- aqueous cleavage of the Si-O bond of SiF3-OB(OH)3⁻ (a cluster model of borosilicate glass) by F⁻, microsolvated by 3 extra waters, 1 mol/L etchant, associative route, not the most favorable path found: ωB97M-V/C-PCM//B3LYP-D4 (remark: this method missed its lab check; continuum solvation is poor at so high a charge) Gibbs energy barrier at 25 °C (largest rise from the reactants or any minimum reached first) 50.8 kJ/mol
- HCl-induced splitting of In(OH)2(H2O)-AsH2 (InAs model cluster) at its In–As bond under aqueous conditions, 3 more waters included explicitly, 1 mol dm⁻³ etchant with its components already associated, metal first takes up the new ligand: ωB97M-V/SMD//B3LYP-D4 (remark: this method missed its lab check; the metal has fewer neighbors than in many solids, so may react far more easily than its film; the metal may hold too few waters; ωB97M-V's barriers on metals are below measured ones) Gibbs energy barrier at 25 °C (largest rise from the reactants or any minimum reached first) 102.3 kJ/mol, log10 of the Eyring rate per bond in s⁻¹ (25 °C, 1 mol/L of preassociated etchant) -5.1
- aqueous cleavage of the Si-C bond of Si(OH)3-CH2Cl (a cluster model of a low-k film, as made or after a plasma) by HF2⁻, microsolvated by 3 extra waters, 1 mol/L etchant, associative route: PBE0-D3(BJ)/SMD//B3LYP-D4 (remark: this method missed its lab check) Gibbs energy barrier at 25 °C (largest rise from the reactants or any minimum reached first) 129.2 kJ/mol, log10 of the Eyring rate per bond in s⁻¹ (25 °C, 1 mol/L of etchant) -9.8
- water attack on Si(OCH2CH3)3-OCH2CH3 with Si–O bond rupture under aqueous conditions, neat H₂O, 3 added explicit H₂O, direct route other than the lowest-lying one located, no intermediate adduct: ωB97M-V/C-PCM//B3LYP-D4 (remark: this method missed its lab check) Gibbs energy barrier at 25 °C (largest rise from the reactants or any minimum reached first) 111.3 kJ/mol
- aq. H2O2 oxidation of Ge(SiH3)(OH)2-SiH3 (Ge-Si bond, SiGe cluster model), reactants plus 6 explicit H2O, etchant conc. 1 M, multistep oxidative route: r²SCAN-D4/SMD//B3LYP-D4 (remark: this method missed its lab check; ωB97M-V's barriers for Ge and SiGe are far above those from measured etch rates) Gibbs energy barrier at 25 °C (largest rise from the reactants or any minimum reached first) 62.4 kJ/mol, log10 of the Eyring rate per bond in s⁻¹ (25 °C, 1 mol/L of etchant) 1.9
- HF2⁻ attack on Zn(OH)(H2O)2–OGa(OH)2(H2O) with Zn–O bond rupture in water (molecular model of indium, gallium, zinc or tin oxides such as IGZO or ITO), 3 additional explicit water molecules, 1 M etchant, pathway in which the metal first binds the incoming group: r²SCAN-D4/SMD//B3LYP-D4 (remark: this method missed its lab check; the metal has fewer neighbors than in many solids, so may react far more easily than its film; the metal may hold too few waters; ωB97M-V's barriers on metals are below measured ones; forms with a further bridge, which can be much lower, were left out) Gibbs energy barrier at 25 °C (largest rise from the reactants or any minimum reached first) 12.9 kJ/mol, log10 of the Eyring rate per bond in s⁻¹ (25 °C, 1 mol/L of etchant) 10.5
- the aqueous cleavage of the Si-O bond of SiF3-OAs(OH)2 (a cluster model of arsenic-doped oxide) by HF with H3O⁺, 3 further explicit waters, etchant at 1 mol/L, its parts already together, associative path: ωB97M-V/C-PCM//B3LYP-D4 (remark: this method missed its lab check) Gibbs energy barrier at 25 °C (largest rise from the reactants or any minimum reached first) 42.5 kJ/mol, log10 of the Eyring rate per bond in s⁻¹ (25 °C, 1 mol/L of preassociated etchant) 5.3
- aqueous cleavage of the Ga-O bond of Ga(OH)2(H2O)-OSn(OH)3 (a cluster model of an oxide of In, Ga, Zn or Sn, such as IGZO or ITO) by H2O2 (keeping its O-O bond), 3 additional explicit water molecules, 1 M etchant, pathway in which the metal first binds the incoming group: ωB97M-V/C-PCM//B3LYP-D4 (remark: this method missed its lab check; the metal has fewer neighbors than in many solids, so may react far more easily than its film; the metal may hold too few waters; ωB97M-V's barriers on metals are below measured ones; forms with a further bridge, which can be much lower, were left out) Gibbs energy barrier at 25 °C (largest rise from the reactants or any minimum reached first) 66.8 kJ/mol, log10 of the Eyring rate per bond in s⁻¹ (25 °C, 1 mol/L of etchant) 1.1
- hydrolytic cleavage by liquid water of the Si–N bond in Si(OSiH3)3-NHSiH3 (a molecular model of SiO_xN_y), 3 additional explicit water molecules, pure water, associative mechanism: LC-ωPBE-D3(BJ)/SMD//B3LYP-D4 (remark: this method missed its lab check; ωB97M-V's Si-N barriers are far below those from measured etch rates) Gibbs energy barrier at 25 °C (largest rise from the reactants or any minimum reached first) 77.6 kJ/mol, log10 of the Eyring rate per bond in s⁻¹ (25 °C, in pure water) -0.8
- the aqueous cleavage of the Y-O bond of Y(OH)F(H2O)-OY(OH)2(H2O) (a cluster model of Y2O3) by water, 3 further explicit waters, in pure water, hydrolysis: r²SCAN-D4/SMD//B3LYP-D4 (remark: this method missed its lab check; the metal has fewer neighbors than in many solids, so may react far more easily than its film; the metal may hold too few waters; ωB97M-V's barriers on metals are below measured ones; forms with a further bridge, which can be much lower, were left out) Gibbs energy barrier at 25 °C (largest rise from the reactants or any minimum reached first) 38.4 kJ/mol, log10 of the Eyring rate per bond in s⁻¹ (25 °C, in pure water) 6.1
- HBr-induced splitting of GaCl2(H2O)-PH2 (GaP model cluster) at its Ga–P bond under aqueous conditions, 3 more waters included explicitly, 1 mol dm⁻³ etchant with its components already associated, metal first takes up the new ligand: ωB97M-V/SMD//B3LYP-D4 (remark: this method missed its lab check; the metal has fewer neighbors than in many solids, so may react far more easily than its film; the metal may hold too few waters; ωB97M-V's barriers on metals are below measured ones) Gibbs energy barrier at 25 °C (largest rise from the reactants or any minimum reached first) 43.0 kJ/mol, log10 of the Eyring rate per bond in s⁻¹ (25 °C, 1 mol/L of preassociated etchant) 5.3
- Ge(SiH3)(OH)2-SiH3 + HO2⁻ reaction in aqueous solution (Ge–Si bond oxidation, SiGe cluster model), 3 further explicit waters, etchant at 1 mol/L, a second alternative to the lowest path found, multistep oxidation: ωB97M-V/C-PCM//B3LYP-D4 (remark: this method missed its lab check; rough, as a constrained structure stands in for a saddle; ωB97M-V's barriers for Ge and SiGe are far above those from measured etch rates) Gibbs energy barrier at 25 °C (largest rise from the reactants or any minimum reached first) 19.9 kJ/mol
- aqueous cleavage of the Hf-O bond of Hf(OH)3-OAl(OH)2(H2O) (a cluster model of doped or mixed HfO2) by H3PO4, 3 additional explicit water molecules, 1 M etchant, alternative to the lowest pathway found, incoming group binds to the metal first: PBE0-D3(BJ)/SMD//B3LYP-D4 (remark: this method missed its lab check; the metal has fewer neighbors than in many solids, so may react far more easily than its film; the metal may hold too few waters; ωB97M-V's barriers on metals are below measured ones; forms with a further bridge, which can be much lower, were left out) Gibbs energy barrier at 25 °C (largest rise from the reactants or any minimum reached first) 52.1 kJ/mol
- Si–H bond-breaking reaction between the F⁻ anion and SiH3-H with water as solvent, microsolvated by 3 extra waters, 1 mol/L etchant, associative route: ωB97M-V/SMD//B3LYP-D4 (remark: this method missed its lab check) Gibbs energy barrier at 25 °C (largest rise from the reactants or any minimum reached first) 108.2 kJ/mol, log10 of the Eyring rate per bond in s⁻¹ (25 °C, 1 mol/L of etchant) -6.2, log10 of the second-order Eyring rate constant per bond in L mol⁻¹ s⁻¹ (25 °C, dilute limit) -6.2
- aqueous cleavage of the Si-O bond of SiF3-OSi(CH3)3 (a cluster model of a silylated oxide or low-k film) by water (helped by H3PO4), microsolvated by 3 extra waters, 1 mol/L etchant, associative route: LC-ωPBE-D3(BJ)/SMD//B3LYP-D4 (remark: this method missed its lab check) Gibbs energy barrier at 25 °C (largest rise from the reactants or any minimum reached first) 58.7 kJ/mol, log10 of the Eyring rate per bond in s⁻¹ (25 °C, 1 mol/L of etchant) 2.5
- HF attack on cluster-modeled low-k organosilicate (Si(OSiH3)(OH)2-CH3) in water with Si-C bond rupture, microsolvated by 3 extra waters, 1 mol/L etchant, associative route: ωB97M-V/C-PCM//B3LYP-D4 (remark: this method missed its lab check) Gibbs energy barrier at 25 °C (largest rise from the reactants or any minimum reached first) 170.2 kJ/mol, log10 of the Eyring rate per bond in s⁻¹ (25 °C, 1 mol/L of etchant) -17.0
- H3O⁺-mediated hydrolytic rupture of the Zr–N bond of the oxidized zirconium nitride surface model Zr(OH)3-NH2 in aqueous acid, 3 more waters included explicitly, 1 mol dm⁻³ etchant, proceeds by hydrolysis: ωB97M-V/C-PCM//B3LYP-D4 (remark: this method missed its lab check; the metal has fewer neighbors than in many solids, so may react far more easily than its film; the metal may hold too few waters; ωB97M-V's barriers on metals are below measured ones) Gibbs energy barrier at 25 °C (largest rise from the reactants or any minimum reached first) 71.3 kJ/mol, log10 of the Eyring rate per bond in s⁻¹ (25 °C, 1 mol/L of etchant) 0.3
- Si-Ge bond-breaking step in wet etching of SiGe (modeled by the SiH(SiH3)2-GeH3 cluster) by liquid water, +3 explicit H2O, pure H2O, direct, no adduct: LC-ωPBE-D3(BJ)/SMD//B3LYP-D4 (remark: this method missed its lab check; ωB97M-V's barriers for Ge and SiGe are far above those from measured etch rates) Gibbs energy barrier at 25 °C (largest rise from the reactants or any minimum reached first) 149.7 kJ/mol, log10 of the Eyring rate per bond in s⁻¹ (25 °C, in pure water) -13.4
- breaking of the Si-C bond by H2O attack on SiF3-CH3 (a molecular model of low-k organosilicate) in aqueous media, 1 further explicit water, in pure water, associative path: ωB97M-V/C-PCM//B3LYP-D4 (remark: this method missed its lab check; a lower path may exist) Gibbs energy barrier at 25 °C (largest rise from the reactants or any minimum reached first) 184.9 kJ/mol, log10 of the Eyring rate per bond in s⁻¹ (25 °C, in pure water) -19.6
- H2SO4-induced splitting of In(OH)2(H2O)-PH2 (InP model cluster) at its In–P bond under aqueous conditions, 1 M preassembled etchant plus 3 more explicit water molecules, initial binding of the incoming ligand at the metal, not the lowest channel identified: r²SCAN-D4/SMD//B3LYP-D4 (remark: this method missed its lab check; the metal has fewer neighbors than in many solids, so may react far more easily than its film; the metal may hold too few waters; ωB97M-V's barriers on metals are below measured ones) Gibbs energy barrier at 25 °C (largest rise from the reactants or any minimum reached first) 77.2 kJ/mol
- aqueous oxidation of the Si-Si bond of Si(OSiH3)2(SiH3)-SiH3 (a cluster model of silicon under its native oxide) by peracetic acid, reactants plus 3 explicit H2O, etchant conc. 1 M, multistep oxidative route: r²SCAN-D4/SMD//B3LYP-D4 (remark: this method missed its lab check) Gibbs energy barrier at 25 °C (largest rise from the reactants or any minimum reached first) 64.2 kJ/mol, log10 of the Eyring rate per bond in s⁻¹ (25 °C, 1 mol/L of etchant) 1.5
- aqueous cleavage of the Si-Si bond of Si(OSiH3)(SiH3)2-SiH3 (a cluster model of silicon under its native oxide) by water, 3 additional explicit water molecules, pure water, associative mechanism: PBE0-D3(BJ)/SMD//B3LYP-D4 (remark: this method missed its lab check; a lower path may exist) Gibbs energy barrier at 25 °C (largest rise from the reactants or any minimum reached first) 107.4 kJ/mol, log10 of the Eyring rate per bond in s⁻¹ (25 °C, in pure water) -6.0
- H2SO4-induced splitting of TaO(OH)2-OTaO(OH)2 (Ta2O5 model cluster) at its Ta–O bond under aqueous conditions, 1 M preassembled etchant plus 3 more explicit water molecules, initial binding of the incoming ligand at the metal, not the lowest channel identified: ωB97M-V/SMD//B3LYP-D4 (remark: this method missed its lab check; rough, as a constrained structure stands in for a saddle; the metal has fewer neighbors than in many solids, so may react far more easily than its film; the metal may hold too few waters; ωB97M-V's barriers on metals are below measured ones; forms with a further bridge, which can be much lower, were left out) Gibbs energy barrier at 25 °C (largest rise from the reactants or any minimum reached first) 67.5 kJ/mol
- aqueous oxidation of the Si-B bond of SiH2(OH)-BH3⁻ (a cluster model of boron-doped silicon) by HO2⁻, 3 extra explicit waters, c(etchant) = 1 mol/L, oxidation in one step: LC-ωPBE-D3(BJ)/SMD//B3LYP-D4 (remark: this method missed its lab check; continuum solvation is poor at so high a charge) Gibbs energy barrier at 25 °C (largest rise from the reactants or any minimum reached first) 110.7 kJ/mol, log10 of the Eyring rate per bond in s⁻¹ (25 °C, 1 mol/L of etchant) -6.6